Compound	Symmetry	System	Method	Remark	ΔE_sub [eV]
MgCd3Zn2O6	R3, rhombohedral	lanthanum atom occupying a magnesium lattice site, 1 in 4	HSE06	-	-1.83
ScHf2Zn9	C2/m, monoclinic	cadmium atom occupying a zinc lattice site (site 2 of 3), 1 in 27	r²SCAN	-	0.51
NbIr	P4/mmm, tetragonal	lithium atom occupying a niobium lattice site, 1 in 16	r²SCAN+rVV10	-	1.24
Ti4Zn	I4/mmm	Nb substituting for Ti (next to 12 Ti), 1 in 20	r²SCAN	-	0.10
Ca2Au9Sn	C2/m, monoclinic	cadmium atom occupying a gold lattice site (6-fold site), 1 in 27	OFR2	doubtful: it includes the strain energy of another functional's geometry	0.01
tetradymite-type Sb2SeTe2	-	calcium atom occupying an antimony lattice site, 1 in 14	PET-OMAD-S+D3(BJ) (machine-learned potential)	-	-2.85
W3B2	P4/mbm	C substituting for B, 1 in 12	SG4	-	2.24
Ti2Ni-type Hf2Pt	-	titanium atom occupying a hafnium lattice site (14-fold site), 1 in 16	SCAN+rVV10	doubtful: it includes the strain energy of another functional's geometry	0.13